First-principles data

formula & space group & case & functional & remark & result \\
\hline
atomic C adlayer on Ni(111) & - & 0.85 nm² cell & optB88-vdW//rev-vdW-DF2 & not checked against measurements; the surface itself rearranges & mean formation energy per adsorbate at 9.4 per nm², against CH4(g) and H2(g) 1.65 eV \\
bare Ru(0001) & - & tetrakis(dimethylamido)hafnium adsorbed on a full inhibitor layer of methanesulfonic acid (bound by MeSO3H → CH3SO3* + ½ H2; 5.7 per nm²), less one molecule per cell,, 1.57 nm² cell & rev-vdW-DF2//r2SCAN+rVV10 & not checked against measurements; the inhibitors move aside, over an unknown barrier & adsorption energy for molecular (undissociated) adsorption, negative if favorable -1.14 eV \\
adsorbate-free m-HfO2(-111) & - & etch step PF3(g) → F (on 1 Hf) + PF2 (on 2 Hf and 1 O) (PF3 breaking its P-F bond), 1.31 nm² cell & HSE06-D3(BJ)//r2SCAN+rVV10 & not checked against measurements & ΔE_rxn (separated reactants → product) -1.41 eV \\
BuPO3H2 adsorbed on Si(100)-(2×1), with one Cl on each dimer atom & - & coverage 0.42 per nm², intact & ωB97M-V//r2SCAN+rVV10 & not checked against measurements; at best metastable, as a reacted form is lower in r2SCAN+rVV10; a bond of the surface opens & adsorption energy, defined as E(adsorbate/surface) − E(surface) − E(free adsorbate) -0.98 eV \\
gaseous MoFCl4 & - & name: tetrachlorofluoromolybdenum & ωB97X-D3(BJ) & - & Hirshfeld charge on Mo 0.75 e; Hirshfeld charge on F -0.17 e; minimum Hirshfeld charge on a single Cl atom -0.20 e; highest Hirshfeld charge on any Cl atom -0.09 e; Hirshfeld atomic spin population of molybdenum 0.76; Hirshfeld atomic spin population of fluorine -0.01 \\
GaN (gallium nitride) & P63mc & Y_Ga at the (10-10) IDB* inversion domain boundary, charge 0 & PBEsol on r2SCAN geometries & not checked against measurements & E_seg at the site nearest the fault plane, negative for binding -0.149 eV \\
reaction of [MoO2(OH)2(H2O)] with C3H4O4 in water to give [MoO2(C3H3O4)(OH)(H2O)] and H2O & - & ligand, in any protonation state: malonate & LC-ωPBE-D3(BJ)/SMD//B3LYP-D4 with no outer waters & not checked against measurements, and ωB97M-V/SMD's mean absolute error on binding constants is 8.1 log units & log_10 K (25 °C) 0.0 \\
gas-phase reaction HfI3 → HfI2 + I & - & - & a collision-limit estimate on r2SCAN-D4//PBE0-D3(BJ) & not checked against measurements & log₁₀ of the upper-bound high-pressure-limit rate coefficient in s⁻¹ at 200 °C -25.0; log₁₀ of the upper-bound high-pressure-limit rate coefficient in s⁻¹ at 300 °C -17.9; log₁₀ of the upper-bound high-pressure-limit rate coefficient in s⁻¹ at 400 °C -12.9 \\